Calculated properties

Within r²SCAN+rVV10, a surface Al atom (bonded to 3 N and F; 1.8 Å below the adsorbate-free surface's top heavy atom; one of 2 alike) beside intact adsorbed SiH4 on partially F-terminated AlN(0001) (three F to every four top Al atoms) (coverage = 1.00/nm2) (remark: the slab has an unscreened polarization field; a bond of the surface opens) is found to have a shortest Al–N bond of 1.86 Å, a length of the longest aluminum–nitrogen bond of 1.92 Å and a r(Al-F) of 1.91 Å.